Within rev-vdW-DF2, the reaction Rh(C2H4)2(acac)* → Rh(C2H4)2* + acac* on Rh(111) precovered with 5.1 C2H5 per nm² (1.57 nm² cell, acac: acetylacetonate) (remark: DFT didn't follow the whole path) is found to have a TS Rh···O distance (bond cleavage) of 2.67 Å, a magnitude of the imaginary vibrational wavenumber at the saddle point, slab kept rigid of 75 cm^-1, a q$_{Bader}$(ads) at the TS of -0.24 e and a ZPE difference between transition state and initial state of -0.09 eV.